{"compound": "AuSnBi", "space_group": "F-43m, no. 216", "system": "neutral Au on the Sn site, 24-atom host supercell, chemical potentials taken from the elemental phases", "method": "r2SCAN", "remark": "doubtful", "formation energy [eV]": 0.4}
{"compound": "Ba₃NiSb₂O₉", "space_group": "P-3m1, no. 164", "system": "neutral O vacancy (next to 1 Ni and 1 Sb), 30-atom host supercell, chemical potentials taken from the elemental phases", "method": "PBEsol", "formation energy [eV]": 2.7}
{"compound": "Sn5Ge9Si2", "space_group": "Cm", "system": "neutral Sn-on-Ge antisite (site 7 of 9), 48-atom cell, from the pure elements", "method": "r2SCAN+D3(BJ)", "formation energy [eV]": 0.0}
{"compound": "CaIrGa₃", "space_group": "I4mm, no. 107", "system": "neutral Ga vacancy (5-fold site), 25-atom host supercell, chemical potentials taken from the elemental phases", "method": "PET-OMAD-S (machine-learned potential)", "formation energy [eV]": 1.6}
{"compound": "Mg₇In₂Ga", "space_group": "P3m1, no. 156", "system": "neutral In vacancy (8-fold site), 40-atom host supercell, chemical potentials taken from the elemental phases", "method": "SOGGA", "formation energy [eV]": 1.0}
{"compound": "HfSeH2", "space_group": "R3m", "system": "neutral Hf vacancy, 32-atom cell, from the pure elements", "method": "PBEsol", "formation energy [eV]": 6.3}
{"compound": "TlMo₂O₂Cl₇", "space_group": "P-1, no. 2", "system": "neutral interstitial Mo, 24-atom host supercell, chemical potentials taken from the elemental phases", "method": "PBEsol", "formation energy [eV]": 1.3}
{"compound": "MgPt₂Zn₂Ga₂", "space_group": "R-3m, no. 166", "system": "neutral Ga vacancy, 28-atom host supercell, chemical potentials taken from the elemental phases", "method": "HSE06", "remark": "doubtful: it includes the strain energy of another functional's geometry", "formation energy [eV]": 1.5}
{"compound": "InNiSb", "space_group": "F-43m, no. 216", "system": "neutral In vacancy, 24-atom host supercell, chemical potentials taken from the elemental phases", "method": "HSE06", "remark": "doubtful: it includes the strain energy of another functional's geometry", "formation energy [eV]": 0.8}
{"compound": "Zr₂TiSn₂Se₁₀", "space_group": "P3m1, no. 156", "system": "neutral Ti on the Zr site (site 2 of 2), 45-atom host supercell, chemical potentials taken from the elemental phases", "method": "r2SCAN+D3(BJ)", "formation energy [eV]": 1.0}
{"compound": "Mg₄Au₃Cu", "space_group": "R-3m, no. 166", "system": "neutral Au vacancy (8-fold site), 32-atom host supercell, chemical potentials taken from the elemental phases", "method": "PBEsol", "formation energy [eV]": 1.1}
{"compound": "AuCuIn4", "space_group": "P4/mmm", "system": "neutral Au vacancy, 24-atom cell, from the pure elements", "method": "r2SCAN", "formation energy [eV]": 1.3}
{"compound": "MgPb₃Sn₂Se₆", "space_group": "P3m1, no. 156", "system": "neutral Sn vacancy (site 1 of 2), 36-atom host supercell, chemical potentials taken from the elemental phases", "method": "r2SCAN", "remark": "doubtful", "formation energy [eV]": 0.9}
{"compound": "RuIrCu₂Al₈", "space_group": "P422, no. 89", "system": "neutral Cu vacancy (next to 8 Al and 2 Ir), 48-atom host supercell, chemical potentials taken from the elemental phases", "method": "HSE06", "remark": "doubtful: it includes the strain energy of another functional's geometry", "formation energy [eV]": 1.0}
{"compound": "Mn₃ZnF₈", "space_group": "C222, no. 21", "system": "neutral F vacancy (site 3 of 3), 36-atom host supercell, chemical potentials taken from the elemental phases", "method": "r2SCAN", "remark": "not the ground state", "formation energy [eV]": 5.4}
{"compound": "NbMo₃Se₆Te₂", "space_group": "P3m1, no. 156", "system": "neutral interstitial Se, 36-atom host supercell, chemical potentials taken from the elemental phases", "method": "OFR2", "remark": "doubtful: it includes the strain energy of another functional's geometry", "formation energy [eV]": 1.2}
{"compound": "Hf₆GaBi₂", "space_group": "P-62m, no. 189", "system": "neutral Hf vacancy (11-fold site), 27-atom host supercell, chemical potentials taken from the elemental phases", "method": "HSE06", "remark": "doubtful: it includes the strain energy of another functional's geometry", "formation energy [eV]": 2.1}
{"compound": "AgBiW2O8", "space_group": "C2/m", "system": "neutral O vacancy (site 3 of 5), 24-atom cell, from the pure elements", "method": "PBEsol", "formation energy [eV]": 4.4}
{"compound": "La₂Pt₃AgSi₄", "space_group": "P-4m2, no. 115", "system": "neutral Si vacancy (site 2 of 3), 40-atom host supercell, chemical potentials taken from the elemental phases", "method": "MS1", "remark": "doubtful: it includes the strain energy of another functional's geometry", "formation energy [eV]": 2.1}
{"compound": "Pt₄NiCuAl₉", "space_group": "P1, no. 1", "system": "neutral Pt vacancy (site 4 of 4), 45-atom host supercell, chemical potentials taken from the elemental phases", "method": "PBEsol", "formation energy [eV]": 3.4}
{"compound": "Al₆N₄PSb", "space_group": "Cm, no. 8", "system": "neutral Al vacancy (site 1 of 6), 24-atom host supercell, chemical potentials taken from the elemental phases", "method": "mBEEF", "remark": "doubtful: it includes the strain energy of another functional's geometry", "formation energy [eV]": 2.3}
{"compound": "IrCo₇", "space_group": "Fm-3m, no. 225", "system": "neutral Ir on the Co site (next to 12 Co), supercell size: 32 atoms, chemical potential limit: Ir-rich", "method": "HSE06", "remark": "doubtful: it includes the strain energy of another functional's geometry", "formation energy [eV]": 0.3}
{"compound": "La8As3PSe4", "space_group": "R-3m", "system": "neutral P-on-As antisite, 32-atom cell, from the pure elements", "method": "PBEsol", "formation energy [eV]": -0.1}
{"compound": "Rb2Ba3Cu2Sb2S10", "space_group": "C2/m", "system": "neutral Sb-on-S antisite (next to 1 Cu and 1 S), 38-atom cell, from the pure elements", "method": "PBEsol", "remark": "doubtful: it relaxed to a cell whose proportions differ from the given one's by over 8%", "formation energy [eV]": 1.8}